crystal & space group & system & method & remark & result \\
\hline
CuAl3 & Pm-3m, cubic & - & DFT-PBEsol & - & density of states within about 0.4 eV of the Fermi level 0.349 states/eV per atom \\
Pd2Si & P31m, trigonal & - & PBE+rVV10L & - & density of states within about 0.4 eV of the Fermi level 0.222 states/eV per atom \\
HfTiN2 & P4/mmm & neutral Ti vacancy, 32-atom cell & DFT (LDA) & - & density of states within about 0.4 eV of the Fermi level 0.381 states/eV per atom \\
TaWTi2N4 & P3m1, trigonal & - & TPSS & - & density of states within about 0.4 eV of the Fermi level 0.395 states/eV per atom \\
HfVMo2 & P2/m, monoclinic & - & rev-vdW-DF2 & - & density of states within about 0.4 eV of the Fermi level 1.022 states/eV per atom \\
W2MoCrN4 & Cm, monoclinic & - & PBE+rVV10L & - & density of states within about 0.4 eV of the Fermi level 0.563 states/eV per atom; spin polarisation near the Fermi level 17.12 %; largest spin moment on one atom 1.409 μB \\
δ-WN & P-6m2, hexagonal & substitutional O on the N site (ON), under +0.8% of biaxial strain in the (0001) plane, 12.5% O & DFT (LDA) & - & density of states within about 0.4 eV of the Fermi level 0.486 states/eV per atom \\
hexagonal ReB2 & P63/mmc & - & DFT-PBE & - & density of states within about 0.4 eV of the Fermi level 0.226 states/eV per atom \\
HfNb2 & P-3m1 & Mn substituting for Hf, 8.33% Mn & DFT-PBEsol & - & density of states within about 0.4 eV of the Fermi level 1.374 states/eV per atom \\
FeNi6Sb & P4/mmm, tetragonal & neutral Sb on the Fe site (SbFe), 32-atom cell & MS2 & - & density of states within about 0.4 eV of the Fermi level 0.734 states/eV per atom; spin polarisation near the Fermi level -45.63 %; net spin moment of the cell 19.96 μB; largest spin moment on one atom 3.141 μB \\
white tin (Sn) & - & - & DFT-PBEsol & - & density of states within about 0.4 eV of the Fermi level 0.457 states/eV per atom; Drude plasma energy (mean over directions) 9.205 eV; Drude plasma energy (in the basal plane) 9.498 eV; Drude plasma energy (along c) 8.589 eV; resistivity times mean free path, ρλ (mean over directions) 8.161 10⁻¹⁶ Ω m²; resistivity times mean free path, ρλ (in the basal plane) 7.718 10⁻¹⁶ Ω m² \\
Li2Y & Fd-3m, cubic & neutral O in an interstitial position (O_{i}), 24-atom cell & DFT-r2SCAN & doubtful: the average over energy may be far from the value at the Fermi level itself, and can even change the other way & density of states within about 0.4 eV of the Fermi level 0.762 states/eV per atom \\